Simulation summary

| Formula | Symmetry | Theory | Bulk modulus K [GPa] |
|---|---|---|---|
| BiSrBaAsO6 | R3 | DFT-PBEsol | 135 |
| ZnAuMo | P4mm | DFT-HSE06 | 164 |
| CuPd2Ta | I4/mmm | DFT-PBEsol | 226 |
| Cu2AgAu | P4/mmm | PET-OMAD-S (machine-learned potential) | 143 |